DFT-r2SCAN gives an O atom (bonded to 3 Ga; 3.97 Å from the defect) at interstitial H (charge -1; as a hydroxyl; nearest metals Ga at 2.3 Å, Ga at 2.5 Å, Ga at 2.5 Å, Ga at 2.6 Å and In at 3.0 Å) in In-Ga-O in the amorphous phase (In:Ga at. ratio 1:2) (remark: such values missed their lab check; a learned potential made the glass; metals trap two of the electrons, and in HSE06 such forms are almost never as stable as charge +1; includes a lasting rearrangement of the glass) a quadrupole coupling C_Q of ¹⁷O of 4.37 MHz and a field-gradient asymmetry η of 0.55. LAK on r2SCAN geometries predicts that an O atom (bonded to 5 Zn; to 4 Zn without the defect; 3.59 Å from the defect) at interstitial H (charge +1; as a hydroxyl; nearest metals Zn at 2.4 Å, Zn at 2.4 Å, Zn at 2.5 Å, Zn at 2.8 Å and Zn at 2.8 Å) in amorphous In-Zn oxide (In:Zn = 1:5) (remark: such values missed their lab check; a learned potential made the glass; the sign means little, as η is near 1) has a quadrupole coupling C_Q of ¹⁷O of -2.55 MHz. DFT-r2SCAN predicts that an O atom (neighbours In at 2.06 Å (which has 4 O), In at 2.10 Å (6 O), In at 2.23 Å (5 O); 2.81 Å from the defect) at interstitial H (charge -1; as H on metal; nearest metals Zn at 1.6 Å, In at 1.9 Å, Ga at 3.4 Å, Zn at 3.5 Å and Zn at 3.5 Å) in amorphous 2:1:2 indium-gallium-zinc oxide (remark: such values missed their lab check; a learned potential made the glass; usually not the lowest form at this charge) has a quadrupole coupling C_Q of ¹⁷O of 2.71 MHz and a field-gradient asymmetry η of 0.16. r2SCAN with semicore states predicts that an O atom (bonded to 3 Ga at 1.83 to 1.94 Å) in amorphous 2:3:1 indium-gallium-zinc oxide (melt-quench model no. 4, without defects) (remark: such values missed their lab check; a learned potential made the glass) has a quadrupole coupling C_Q of ¹⁷O of 5.67 MHz. LAK on r2SCAN geometries gives an O atom (bonded to 1 Ga and 2 Zn; 3.46 Å from the defect) at an O vacancy (charge 0; the missing O was bonded to 1 Ga and 3 Zn; nearest metals Zn at 1.4 Å, Zn at 1.8 Å, Zn at 2.1 Å, Ga at 2.2 Å and Ga at 3.5 Å) in Ga-Zn-O in the amorphous phase (Ga:Zn at. ratio 1:1) (remark: such values missed their lab check; a learned potential made the glass) a quadrupole coupling C_Q of ¹⁷O of 3.98 MHz. HSE06 on r2SCAN geometries predicts that an O atom (bonded to 2 In and 2 Zn; 2.78 Å from the defect) at an O vacancy holding one H (charge +1; as H on metal; the missing O was bonded to 2 In and 2 Zn; nearest metals Zn at 1.8 Å, In at 2.0 Å, In at 2.5 Å, Zn at 2.7 Å and In at 3.5 Å) in amorphous In-Ga-Zn oxide (In:Ga:Zn = 2:1:3) (remark: such values missed their lab check; a learned potential made the glass) has a quadrupole coupling C_Q of ¹⁷O of -2.35 MHz. LAK on r2SCAN geometries predicts that an O atom (bonded to 4 Zn; 3.02 Å from the defect) at an O vacancy holding two H (charge +2; as one H on metal and a hydroxyl; the missing O was bonded to 1 In and 3 Zn; nearest metals In at 1.9 Å, Zn at 2.2 Å, Zn at 2.2 Å, Zn at 2.3 Å and In at 3.3 Å) in In-Zn-O in the amorphous phase (In:Zn at. ratio 1:3) (remark: such values missed their lab check; a learned potential made the glass) has a quadrupole coupling C_Q of ¹⁷O of 2.03 MHz. HSE06 on r2SCAN geometries predicts that an O atom (bonded to 2 In and 1 Ga; 3.93 Å from the defect) at interstitial H (charge -1; as a hydroxyl; nearest metals Zn at 2.3 Å, In at 2.5 Å, Zn at 2.5 Å, In at 2.7 Å and In at 3.0 Å) in amorphous In-Ga-Zn oxide (In:Ga:Zn = 3:1:1) (remark: such values missed their lab check; a learned potential made the glass; metals trap two of the electrons, and in HSE06 such forms are almost never as stable as charge +1) has a quadrupole coupling C_Q of ¹⁷O of -4.02 MHz.